formula & case & method & remark & adsorption energy (negative if bound) [eV] & change in adsorption energy from the clean surface (positive if weaker) [eV] \\
\hline
MoO2I2 adsorbed on Mo(110) precovered with 14.3 Al per nm² & 1.12 nm² cell & RPBE//rev-vdW-DF2 & the same calculation in rev-vdW-DF2 missed its lab check on clean surfaces; it may split as it lands & -2.37 & 1.64 \\